First-principles data

[HSE06] orthorhombic ordered Hf0.5Ti0.5Nb4 in Cmmm, No. 65: computed E_gap = 0.00 eV
[r2SCAN+rVV10] Rb2MnSnS4 in I-42m: computed E_gap = 2.05 eV
[r²SCAN] HfNb3CN3 in Pm-3m: computed E_gap = 0.00 eV
[PBEsol+D3(BJ)] tetragonal Hg3SSe2 in I-4m2, No. 119, at the lattice parameters of Cd3SSe2: computed E_gap = 0.00 eV
[HSE06] rhombohedral Al3GaSbAs3 in R3m, No. 160, uniaxial [1-100] strain of -2.4%: computed E_gap = 0.80 eV
[HSE06] TiWB in Cmcm: computed E_gap = 0.00 eV
[HSE06] NbIr2 in I41/amd: computed E_gap = 0.00 eV
[HSE06] tetragonal CdFe2Y3 in P4/mmm, No. 123, at the lattice parameters of Y3Fe2Zn: computed E_gap = 0.00 eV